Calculated properties

OFR2 predicts that LiZn2AlO4 (space group I-42m) has an effective mass of electrons of 0.32 m_0. r2SCAN+rVV10 predicts that C$_6$H$_7$FO$_3$ (space group P1, No. 1) has an effective mass of electrons of 1.78 m_0. GLLB-SC gives MgZn$_5$Se$_2$Te$_4$ (space group P3m1, No. 156) (-1.2% biaxial strain parallel to (0001)) an effective mass of electrons of 0.14 m_0. r2SCAN gives C$_{18}$H$_{16}$Cl$_2$N$_4$Pd (space group P$\bar{1}$, No. 2) (0.5 GPa) (remark: doubtful) an effective mass of electrons of 8.66 m_0. r2SCAN gives CuScSe$_2$ (space group P3m1, No. 156) an effective mass of electrons of 0.76 m_0. r2SCAN+rVV10 predicts that SnPtS$_4$ (space group P3m1, No. 156) (-3% biaxial strain parallel to (0001)) has an effective mass of electrons of 0.52 m_0. HSE06 predicts that B8 MgTe (+0.5% uniaxial deformation along [1$\bar{1}$00]) has an effective mass of electrons of 0.27 m_0. LAK gives K$_2$SnBr$_6$ (space group I4/m, No. 87) (cell parameters taken from K$_2$GeBr$_6$) an effective mass of electrons of 0.48 m_0. PBEsol gives BiMoN3 (space group Ama2) (+2% uniaxial strain along [100], other dimensions held) an effective mass of electrons of 0.37 m_0. WC gives AgAlO$_2$ (space group P6$_3$/mmc, No. 194) (applied [11$\bar{2}$0]–[1$\bar{1}$00] shear of +3.6%) an effective mass of electrons of 0.49 m_0. PBEsol predicts that Sc2TaNbO8 (space group P2) has an effective mass of electrons of 1.92 m_0. LDA gives CIN (space group R3m, No. 160) (remark: doubtful) an effective mass of electrons of 0.64 m_0. mBJ predicts that BeMgO$_2$ (space group I$\bar{4}$2d, No. 122) has an effective mass of electrons of 0.49 m_0. HSE06 predicts that Na$_2$LiWO$_3$Br$_3$ (space group R3, No. 146) has an effective mass of electrons of 1.42 m_0. GLLB-SC gives Mg$_2$CdHgTe$_4$ (space group I$\bar{4}$, No. 82) (+3% biaxial strain parallel to (001)) an effective mass of electrons of 0.16 m_0. mBJ gives SrAl$_2$ZrO$_6$ (space group P4/mmm, No. 123) an effective mass of electrons of 0.82 m_0.